DFT results

* amorphous SiO2 with 4.1 OH per nm², reaction O-H* + Ir(acac)3 → O-Ir(acac)2* + Hacac (Ir(acac)3 = tris(acetylacetonato)iridium) at a full inhibitor layer of (dimethylamino)trimethylsilane (bound by SiMe3(NMe2) + H* → SiC3H9* + C2H7N; 2.8 per nm²), 1.45 nm² cell: HSE06-D3(BJ)//r2SCAN+rVV10 (remark: not checked against measurements; from a constrained structure, not a true saddle; one patch of a glass that a learned potential made; the slab has a lower form) saddle-point energy relative to the isolated reactants 4.02 eV